DFT results

compound, space group, functional, result
Mn(AsF₆)₂ (manganese(II) hexafluoroarsenate), I4̄2d, HSE06, calculated minimum direct band gap 5.94 eV
CsOsO₃N (cesium osmiamate), Pnma, r²SCAN, b-axis electron effective mass 3.0 m₀; electron mass parallel to the c-axis 3.4 m₀; electron effective mass along the a axis 4.6 m₀
NaLiMn2Br6, R3, HSE06, calculated bandgap energy 4.7 eV
Rb₂Cr₂O₉As₂, Pnma, HSE06, calculated bandgap energy 3.9 eV